Calculated properties

Crystal, System, Functional, Remark, Electric quadrupole coupling constant C_Q of the O-17 nucleus [MHz], Asymmetry parameter of the nuclear quadrupole interaction
amorphous InGaZnO4, "O atom (bonded to 2 Ga and 1 Zn at 1.81 to 1.94 Å), defect-free, quenched sample 7", r²SCAN, such values missed their lab check; a learned potential made the glass, 4.67, 0.53